Calculated properties

molybdenum gallium carbide Mo2GaC [R3m]
functional: PET-OMAD-S (machine-learned potential)
VRH shear modulus G: 86.40 GPa
aggregate Young's modulus Y (VRH): 223.3 GPa
elastic tensor component C11: 257.2 GPa
elastic tensor component C12: 94.44 GPa
elastic tensor component C13: 164.2 GPa
elastic tensor component C33: 294.1 GPa

Ca3Zn2P4 [C2/m]
functional: GGA-PBEsol
VRH shear modulus G: 42.09 GPa
aggregate Young's modulus Y (VRH): 104.0 GPa
Poisson's ratio νH in the Hill approximation: 0.235
polycrystalline longitudinal elastic wave velocity vl: 5.874 km/s
transverse acoustic velocity vT in polycrystalline form: 3.458 km/s
θD from the mean sound velocity: 422.8 K

AlGaNAs [Pmn2_1]
functional: PET-OMAD-S (machine-learned potential)
VRH shear modulus G: 56.63 GPa
aggregate Young's modulus Y (VRH): 144.4 GPa
Poisson's ratio νH in the Hill approximation: 0.275
Vickers hardness (empirical model): 8.552 GPa
polycrystalline longitudinal elastic wave velocity vl: 6.055 km/s
transverse acoustic velocity vT in polycrystalline form: 3.373 km/s

BiScKCsTe4 [P2/m]
functional: PET-MAD-S 1.6 (machine-learned potential)
VRH shear modulus G: 17.24 GPa
aggregate Young's modulus Y (VRH): 43.25 GPa
highest Gamma-point phonon wavenumber of the calculated cell: 198.9 cm^-1
mixing energy relative to K2ScBiTe4 and Cs2ScBiTe4 in the P2/m structure: 0.553 meV per atom
Poisson's ratio νH in the Hill approximation: 0.255
polycrystalline longitudinal elastic wave velocity vl: 3.150 km/s

LiClF6 [R-3]
functional: GGA-PBEsol
remark: doubtful: it relaxed to a cell whose proportions differ from the given one's by over 8%
VRH shear modulus G: 4.72 GPa
aggregate Young's modulus Y (VRH): 11.83 GPa
elastic tensor component C11: 7.45 GPa
elastic tensor component C12: 2.90 GPa
elastic tensor component C13: 4.35 GPa
elastic tensor component C33: 58.90 GPa

ordered Mg0.5Cd0.25Zn0.25Se0.25S0.75 [Cm]
functional: PET-OMAD-S (machine-learned potential)
VRH shear modulus G: 18.85 GPa
aggregate Young's modulus Y (VRH): 51.04 GPa
highest Gamma-point phonon wavenumber of the calculated cell: 342.1 cm^-1
mixing energy relative to Mg2CdZnSe4 and Mg2CdZnS4 in the I-42m structure: 3.693 meV per atom
Poisson's ratio νH in the Hill approximation: 0.354
polycrystalline longitudinal elastic wave velocity vl: 4.796 km/s

yttrium silver silicide YAg2Si2 [I4/mmm]
functional: PET-OMat-S (machine-learned potential)
VRH shear modulus G: 48.57 GPa
aggregate Young's modulus Y (VRH): 125.0 GPa
elastic tensor component C11: 150.1 GPa
elastic tensor component C12: 64.41 GPa
elastic tensor component C13: 72.30 GPa
elastic tensor component C33: 163.0 GPa

ordered Sn0.5Si0.5O2 [C222_1]
functional: GGA-PBEsol
VRH shear modulus G: 15.80 GPa
aggregate Young's modulus Y (VRH): 30.56 GPa
polycrystalline longitudinal elastic wave velocity vl: 2.920 km/s
transverse acoustic velocity vT in polycrystalline form: 2.097 km/s
θD from the mean sound velocity: 266.7 K

potassium lithium phosphide K2LiP [R3m]
functional: GGA-PBEsol
VRH shear modulus G: 5.70 GPa
aggregate Young's modulus Y (VRH): 13.69 GPa
elastic tensor component C11: 40.22 GPa
elastic tensor component C12: 10.83 GPa
elastic tensor component C13: 5.13 GPa
elastic tensor component C33: 2.01 GPa

TiCoIrSn intermetallic [I-4m2]
functional: SevenNet-0 (machine-learned potential)
remark: doubtful: it relaxed to a cell whose proportions differ from the given one's by over 8%
VRH shear modulus G: 18.53 GPa
aggregate Young's modulus Y (VRH): 53.71 GPa
elastic tensor component C11: 209.6 GPa
elastic tensor component C12: 140.4 GPa
elastic tensor component C13: 184.4 GPa
elastic tensor component C33: 215.6 GPa

ordered Ga0.2Al0.8P [I-4]
functional: PET-OMAD-S+D3(BJ) (machine-learned potential)
VRH shear modulus G: 43.04 GPa
aggregate Young's modulus Y (VRH): 110.8 GPa
elastic tensor component C11: 135.1 GPa
elastic tensor component C12: 57.82 GPa
elastic tensor component C13: 67.97 GPa
elastic tensor component C33: 125.0 GPa

ZrIr2Li intermetallic [P4/mmm]
functional: MACE-MPA-0 (machine-learned potential)
VRH shear modulus G: 77.61 GPa
aggregate Young's modulus Y (VRH): 201.9 GPa
elastic tensor component C11: 256.9 GPa
elastic tensor component C12: 100.7 GPa
elastic tensor component C13: 144.3 GPa
elastic tensor component C33: 226.3 GPa